Computed values

Task: estimate the CAM-B3LYP result for hexagonal diamond Si [P63/mmc] (+1.5% biaxial strain in the (0001) plane).
Answer: calculated minimum direct energy gap 4.188 eV, E(ε) − E(0) 6.600 meV/atom and direction-averaged in-plane stress σip (positive for tension) 3.638 GPa
As measured, unstrained Si (Fd-3m) has a smallest direct gap of 3.4 eV (298 K, at Γ).

Task: estimate the r²SCAN result for Li2CaSiSe4 [I-4].
Answer: calculated minimum direct energy gap 3.104 eV

Q: What does r²SCAN+D3(BJ)-ATM give for Fr2Ga2Bi2O [C2/m]?
A: The calculated minimum direct energy gap is 0.468 eV.

Task: estimate the mBEEF result for Mg4TeSe3 [Pm-3m] (biaxially strained by +2% in the (111) plane).
Answer: calculated minimum direct energy gap 1.654 eV

Task: estimate the HSE result for CsK2RbAu2P2 [Pm] (biaxially strained by -1% in the (001) plane).
Answer: calculated minimum direct energy gap 1.480 eV, E(ε) − E(0) 0.391 meV/atom and direction-averaged in-plane stress σip (positive for tension) -0.196 GPa

Q: What does HSE give for KRbCu2ZrTe4 [P2]?
A: The calculated minimum direct energy gap is 2.095 eV.

Task: estimate the optB86b-vdW result for MgZn5S2Se4 [Cm] (uniaxially strained by -0.5% along [001]).
Answer: calculated minimum direct energy gap 1.543 eV

Task: estimate the GW (G0W0@HSE06) result for Zn3CdO2S2 [C2] (biaxially strained by +3% in the (001) plane).
Answer: calculated minimum direct energy gap 2.432 eV

Q: What does GW (G0W0@r²SCAN) give for LiTaPtZn [F-43m]?
A: The calculated minimum direct energy gap is 1.681 eV.

Task: estimate the r²SCAN result for K2PdSe2 [Immm].
Answer: calculated minimum direct energy gap 1.542 eV

Task: estimate the DSH result for ZnSiN2 (zinc silicon nitride) [R-3m] (uniaxially strained by -0.5% along [11-20]).
Answer: calculated minimum direct energy gap 4.709 eV

Task: estimate the PBE0 result for Sr2CN2I2 [C2/m].
Answer: calculated minimum direct energy gap 5.906 eV